We ran HSE06 on r²SCAN geometries on an O atom (bonded to 2 Ga and 2 Zn; 2.83 Å from the defect) at an O vacancy holding two H (charge +2; as one H on metal and a hydroxyl; the missing O was bonded to 3 In and 1 Ga; nearest metals Ga at 1.8 Å, In at 2.3 Å, In at 2.5 Å, In at 2.5 Å and Ga at 3.6 Å) in amorphous In-Ga-Zn oxide (In:Ga:Zn = 2:1:2) (remark: such values missed their lab check; a learned potential made the glass; the sign means little, as η is near 1) and found that its quadrupole coupling C_Q of ¹⁷O is 2.69 MHz.

When an O atom (bonded to 1 In and 2 Zn; 2.55 Å from the defect) at interstitial H (charge -1; as H on metal; nearest metals Zn at 1.6 Å, Zn at 1.6 Å, In at 2.7 Å, Zn at 3.1 Å and Zn at 3.2 Å) in In-Ga-Zn oxide (amorphous, 1:3:6 metal atomic ratio) is calculated with HSE06 on r²SCAN geometries (remark: such values missed their lab check; a learned potential made the glass; usually not the lowest form at this charge; includes a lasting rearrangement of the glass), the quadrupole coupling C_Q of ¹⁷O is 4.07 MHz.

We ran HSE06 on r²SCAN geometries on an O atom (bonded to 2 In and 2 Zn at 1.99 to 2.26 Å) in a-InGaZnO4 at a low density of 5.24 g/cm³ (melt-quench model no. 1, without defects) (remark: such values missed their lab check; a learned potential made the glass) and found that its quadrupole coupling C_Q of ¹⁷O is -1.68 MHz.

When an O atom (bonded to 2 In, 1 Ga and 1 Zn; 2.95 Å from the defect) at an O vacancy holding one H (charge +1; as H on metal; the missing O was bonded to 2 In and 2 Zn; nearest metals Zn at 1.8 Å, Zn at 1.9 Å, In at 2.0 Å, In at 2.6 Å and In at 3.7 Å) in amorphous In-Ga-Zn oxide (In:Ga:Zn = 4:2:3) is calculated with LAK on r²SCAN geometries (remark: such values missed their lab check; a learned potential made the glass), the quadrupole coupling C_Q of ¹⁷O is -2.37 MHz.

When an O atom (bonded to 3 In and 1 Zn; 3.59 Å from the defect) at an O vacancy holding one H (charge +1; as H on metal; the missing O was bonded to 1 In and 3 Zn; nearest metals Zn at 1.9 Å, Zn at 2.0 Å, In at 2.3 Å, Zn at 2.4 Å and Zn at 3.1 Å) in amorphous oxide of In and Zn in the atomic ratio 1:3 is calculated with HSE06 on r²SCAN geometries (remark: such values missed their lab check; a learned potential made the glass), the quadrupole coupling C_Q of ¹⁷O is -1.23 MHz.

When an O atom (bonded to 1 Ga and 3 Zn; 2.77 Å from the defect) at interstitial H (charge -1; as a hydroxyl; nearest metals Ga at 2.4 Å, Zn at 2.4 Å, Zn at 2.7 Å, Zn at 3.1 Å and Zn at 3.2 Å) in amorphous oxide of Ga and Zn in the atomic ratio 1:1 is calculated with LAK on r²SCAN geometries (remark: such values missed their lab check; a learned potential made the glass; metals trap two of the electrons, and in HSE06 such forms are almost never as stable as charge +1; includes a lasting rearrangement of the glass), the quadrupole coupling C_Q of ¹⁷O is 4.13 MHz.

When an O atom (bonded to 4 Zn; 3.60 Å from the defect) at an O vacancy holding two H (charge +2; as one H on metal and a hydroxyl; the missing O was bonded to 1 In and 3 Zn; nearest metals Zn at 1.9 Å, Zn at 2.2 Å, In at 2.3 Å, Zn at 2.8 Å and Zn at 3.1 Å) in amorphous oxide of In and Zn in the atomic ratio 1:5 is calculated with DFT-r2SCAN (remark: such values missed their lab check; a learned potential made the glass), the quadrupole coupling C_Q of ¹⁷O is 3.31 MHz and the field-gradient asymmetry η is 0.38.

We ran LAK on r²SCAN geometries on an O atom (bonded to 3 In and 1 Ga; 2.76 Å from the defect) at interstitial H (charge +1; as a hydroxyl; nearest metals Ga at 2.4 Å, Zn at 2.7 Å, In at 2.7 Å, Ga at 2.8 Å and In at 3.0 Å) in In-Ga-Zn oxide (amorphous, 1:2:1 metal atomic ratio) (remark: such values missed their lab check; a learned potential made the glass; the sign means little, as η is near 1) and found that its quadrupole coupling C_Q of ¹⁷O is -3.03 MHz.